Calculated properties

1. ZnCdSeS (space group P3m1, #156), (11-20) surface plane, outermost layer ZnCdSeS, subsurface ZnCdSeS: r²SCAN tensile surface stress averaged over directions 0.3 N/m
2. BaAg2In5 (space group Immm), (103) surface, ending in Ag over 2 In: r²SCAN tensile surface stress averaged over directions 1.0 N/m
3. Fe3N (space group C2221, #20), (001) surface plane, outermost layer half a plane of N, subsurface 3 Fe: r²SCAN tensile surface stress averaged over directions 0.6 N/m
4. cubic TiBaO3, (100) surface plane, outermost layer half a plane of TiO2, subsurface BaO: r²SCAN tensile surface stress averaged over directions 1.3 N/m
5. Rh5Sr2B4 (space group Fmmm, #69), (001) surface plane, outermost layer half a plane of Rh, subsurface Sr: r²SCAN tensile surface stress averaged over directions 0.8 N/m
6. Hf3ScS6 (space group C2/m, #12), (10-1) surface plane, outermost layer Hf3ScS6, subsurface Hf3ScS6: r²SCAN tensile surface stress averaged over directions 1.4 N/m
7. AlZn3Ca3 (space group Cmcm, #63), (010) surface plane, outermost layer 2 Ca, subsurface Zn: r²SCAN tensile surface stress averaged over directions 0.6 N/m
8. Cr2C (space group Pbcn, #60), (111) surface plane, outermost layer Cr, subsurface Cr and Cr: r²SCAN tensile surface stress averaged over directions 1.7 N/m
9. Fe2CaP2 (space group I4/mmm, #139), (101) surface plane, outermost layer P, subsurface Fe: r²SCAN tensile surface stress averaged over directions -0.1 N/m
10. In2Cu2Te3S (space group C2, #5), (001) surface plane, outermost layer half a plane of Te, subsurface Cu: r2SCAN+rVV10 tensile surface stress averaged over directions 0.1 N/m
11. HfTe5 (space group Cmcm, #63), (041) surface plane, outermost layer Te (out of 3 Te), subsurface Te, Hf, Te, 3 Te, 2 Te (out of 3 Te) and Te: r2SCAN+rVV10 tensile surface stress averaged over directions 0.4 N/m
12. Fe4TiSc (space group F-43m, #216), (110) surface plane, outermost layer half a plane of Fe, subsurface ScTiFe2: r²SCAN tensile surface stress averaged over directions 1.2 N/m
13. KSbS2 (space group C2/c, #15), (110) surface plane, outermost layer K, subsurface S: r2SCAN+rVV10 tensile surface stress averaged over directions 0.2 N/m
14. Nb8Hf (space group C2/m, #12), (310) surface plane, outermost layer Nb8Hf, subsurface Nb8Hf: r²SCAN tensile surface stress averaged over directions 2.3 N/m
15. Ca3Ga2P4 (space group C2/c), (10-1) surface, ending in Ga over CaP: r²SCAN tensile surface stress averaged over directions 0.3 N/m
16. ScSr3Sb3 (space group P21/c, #14), (001) surface plane, outermost layer Sr, subsurface Sb: r2SCAN+rVV10 tensile surface stress averaged over directions 0.0 N/m
17. SnBa2 (space group Pnma, #62), (001) surface plane, outermost layer Ba, subsurface Sn: r²SCAN tensile surface stress averaged over directions 0.1 N/m
18. GaBaGe (space group P63/mmc, #194), (10-14) surface plane, outermost layer GaGe, subsurface GaGe and 4 Ba: r²SCAN tensile surface stress averaged over directions 0.8 N/m
19. BPS4 (space group I222, #23), (011) surface plane, outermost layer S, subsurface S and BP: r2SCAN+rVV10 tensile surface stress averaged over directions -0.1 N/m
20. MAB phase AlMn2B2, (110) surface plane, outermost layer Mn, subsurface B: r²SCAN tensile surface stress averaged over directions 2.3 N/m
21. Cr3GeN (space group P-421m, #113), (100) surface plane, outermost layer Cr, subsurface CrGeN: r²SCAN tensile surface stress averaged over directions 0.7 N/m
22. Ba3CaBi2O9 (space group P-3m1), (0001) surface, ending in half a plane of Ca over Ba: r²SCAN tensile surface stress averaged over directions 0.1 N/m
23. Sn2Zn3Ru2 (space group Pnma, #62), (101) surface plane, outermost layer Zn, subsurface Ru: r²SCAN tensile surface stress averaged over directions 2.1 N/m
24. Cu2Te2O5Cl2 (space group P-4, #81), (110) surface plane, outermost layer O, subsurface Cl: r²SCAN tensile surface stress averaged over directions 0.4 N/m
25. NaBS2 (space group R-3c, #167), (0001) surface plane, outermost layer NaBS2, subsurface NaBS2: r²SCAN tensile surface stress averaged over directions -0.2 N/m
26. LaSi5 (space group C2/m, #12), (010) surface plane, outermost layer LaSi5, subsurface LaSi5: r²SCAN tensile surface stress averaged over directions 0.9 N/m
27. GaLiCl4 (space group P21/c, #14), (010) surface plane, outermost layer 2 Cl (out of GaCl3), subsurface GaCl (out of GaCl3), Cl, Li, Li, Cl, GaCl3, GaCl3 and Cl: r²SCAN tensile surface stress averaged over directions 0.0 N/m
28. Pd6ZrMg5 (space group Immm, #71), (100) surface plane, outermost layer Pd6ZrMg5, subsurface Pd6ZrMg5: r²SCAN tensile surface stress averaged over directions 1.3 N/m
29. YbB2 (space group P6/mmm, #191), (10-10) surface plane, outermost layer half a plane of Yb, subsurface B: r²SCAN tensile surface stress averaged over directions 1.2 N/m
30. GaSbS3 (space group Pnma, #62), (111) surface plane, outermost layer S (out of GaS), subsurface GaS, SbS, Ga (out of GaS) and S: r2SCAN+rVV10 tensile surface stress averaged over directions 0.1 N/m
31. BaFe2IrO8 (space group P-1, #2), (1-10) surface plane, outermost layer O, subsurface O: r²SCAN tensile surface stress averaged over directions 0.6 N/m
32. Cu2SrSi (space group R-3m, #166), (10-11) surface plane, outermost layer half a plane of Si, subsurface Cu: r²SCAN tensile surface stress averaged over directions 0.4 N/m